First-principles data

Formula & Symmetry & System & Functional & Remark & Hole effective mass m$_{h}$* harmonically averaged over directions [m0] \\
\hline
Ca$_{4}$PdS$_{6}$ (calcium palladium sulfide) & R$\bar{3}$c, rhombohedral & - & PBEsol & doubtful & 0.648 \\
InS & P63/mmc & at 4 GPa & rev-vdW-DF2 & - & 0.242 \\
CoBiS$_{3}$ (cobalt bismuth sulfide) & C2/m, monoclinic & - & LAK & doubtful & 1.450 \\
SiCl$_{3}$ & R$\bar{3}$, rhombohedral & sheared by +0.75% between the [1$\bar{1}$00] and [11$\bar{2}$0] axes & HSE06+D3 & doubtful & 2.424 \\